Ga3Al3Sb5As [P3m1] / PET-MAD-S 1.6 (machine-learned potential) / mean atomic volume 28.1 Å^3/atom
ordered Ta5Mo0.5W0.5 [C2/m], +1.5% biaxial (001) strain at constant perpendicular cell length / r2SCAN (remark: without LO-TO splitting) / maximum zone-center phonon frequency (no LO-TO splitting) 196 cm⁻¹
InGaBP3 [P3m1] / r2SCAN / conduction-band effective mass 0.16 m_0
InAl3Sb2P2 [P3m1] / AM05 / formation energy per atom -0.19 eV per atom
GePtS2Se2 [Imm2] / DD-PBE0+SOC / calculated lowest direct band-gap energy E_dir 1.023 eV
intermetallic WGa2 [R-3m] / WC / mean density of states in a window of roughly ±0.2 eV centred on E_F 0.664 states/eV per atom
Na2SnGeCl6 [R3], under uniaxial strain of -0.5% in the [1-100] direction / HSE06 / calculated lowest direct band-gap energy E_dir 4.731 eV
lead aluminum niobium oxide Pb2AlNbO6 [Pmm2] / PBEsol / mean atomic volume 12.2 Å^3/atom
BaRuIn3 [Pm-3m] / SevenNet-0 (machine-learned potential) / bulk modulus 68 GPa
Sc2SiTe [R3m] / revTPSS / mean atomic volume 22.9 Å^3/atom
SnPbGe2Te6 [P312] / r2SCAN+SOC / mean density of states in a window of roughly ±0.2 eV centred on E_F 0.306 states/eV per atom
tungsten zinc silicide W6ZnSi [Pm-3] / PBEsol (remark: without LO-TO splitting) / maximum zone-center phonon frequency (no LO-TO splitting) 313 cm⁻¹
intermetallic YZr3Al8 [R3m] / HSE06 / mean density of states in a window of roughly ±0.4 eV centred on E_F 0.305 states/eV per atom
TaFe2In [Fm-3m] / HSE06 / bulk modulus 223 GPa
CsPdBr3 [C2/m] / HSE06 / lattice parameter along the a axis 7.739 angstrom / b 10.95 angstrom / lattice parameter c 9.476 angstrom / theoretical density 3.993 g/cm3 / mean nearest-neighbour distance 2.692 angstrom / β (conventional cell) 96.86 degrees
intermetallic Rh4IrPtCu6 [Cm] / PET-OMAD-S (machine-learned potential) / mean atomic volume 12.7 Å^3/atom
Na2CdPbS2Se2 [Fmm2] / PBEsol (remark: without LO-TO splitting) / maximum zone-center phonon frequency (no LO-TO splitting) 285 cm⁻¹
MnPd [P4/mmm] / HSE06 / mean density of states in a window of roughly ±0.4 eV centred on E_F 0.312 states/eV per atom / largest local magnetic moment (spin contribution) 4.527 μ_B [experimental value: MnPd (CuAuI type, P4/mmm): ordered moment = 4.4 μB (for Mn, 298 K, neutron diffraction)]
ZrMoN2 [Pmmn], on the lattice of ZrTiN2 / MN15-L / mean density of states in a window of roughly ±0.2 eV centred on E_F 0.557 states/eV per atom
ordered CdSe0.5S0.5 [P3m1], periodic 1/1 multilayer / HSE06 / calculated band gap 1.72 eV
B2Al4N5As [P3m1] / PBEsol / mean atomic volume 10.5 Å^3/atom
scandium indium aluminum nitride ScInAlN3 [P3m1], under uniaxial strain of -0.75% in the [1-100] direction / r2SCAN / mean atomic volume 10.8 Å^3/atom
barium aluminum gallium oxide BaAlGaO4 [Cc] / HSE06 / longitudinal sound velocity v_l (polycrystalline) 5.435 km s⁻¹ / v_t (polycrystal) 2.903 km s⁻¹ / θ_D^el 388.4 K
intermetallic RhPt3 [P4/mmm] / PBEsol / bulk modulus 291 GPa